Computed values

Compound & Symmetry & System & measured & Functional & Theoretical band gap [eV] \\
\hline
NaAgFeBr4 & P2/m & - & - & optB88-vdW & 0.00 \\
orthorhombic BaCa2O3 & Immm & - & - & HSE & 4.15 \\
cubic calcium dichloride & Fm-3m & - & CaCl2 (Pnnm): band gap = 10.5 eV (single crystal, XPS and quantum yield) & mBEEF & 5.81 \\
orthorhombic Sn2S3Se & Ima2 & under biaxial strain of -3% in the (001) plane, other dimensions fixed & - & GGA-PBEsol & 0.37 \\
monoclinic tungsten diarsenide & C2/m & - & - & WC & 0.00 \\
orthorhombic Sc3Ni & Immm & - & - & r2SCAN+rVV10 & 0.00 \\
monoclinic Al4InNPAs3 & Cm & constrained to the Al4GaNPAs3 lattice & - & AM05 & 0.88 \\
rhombohedral CaB2HfO6 & R-3c & - & - & WC & 5.15 \\